Li2MnSe4Si in I-42m / DFT (PBEsol) (remark: doubtful) / hole mass (harmonic mean over directions) 0.705 m_e
SrPbSn2O6 in I-42m, -1.5% biaxial strain in the (100) plane / DFT (r2SCAN) / hole mass (harmonic mean over directions) 1.522 m_e / median energy of the optical transitions 7.970 eV / energy relative to the unstrained cell 6.390 meV/atom / mean in-plane stress, positive in tension -4.908 GPa
C6H14P4O4Te2 in P-1, biaxially strained by +2.4% in the (001) plane / TASK (remark: doubtful) / hole mass (harmonic mean over directions) 2.991 m_e
AlNaSe4Si in I-4, at the lattice parameters of AgAlSiSe4 / v2-sregTM / hole mass (harmonic mean over directions) 1.348 m_e
F6SiSr in R-3 / DFT (PBEsol) (remark: doubtful) / hole mass (harmonic mean over directions) 7.413 m_e
coesite (O2Si), uniaxially strained by -2.4% along [001] / DFT (r2SCAN) / hole mass (harmonic mean over directions) 3.289 m_e / energy relative to the unstrained cell 3.002 meV/atom / uniaxial stress, positive in tension -3.171 GPa
Na2AuGaF6 in C2/m, +1% biaxial strain in the (100) plane / DFT (PBEsol) (remark: doubtful) / hole mass (harmonic mean over directions) 4.973 m_e
cubic Ge2In2O7, biaxially strained by +1.5% in the (111) plane / DFT (PBEsol) (remark: doubtful) / hole mass (harmonic mean over directions) 1.843 m_e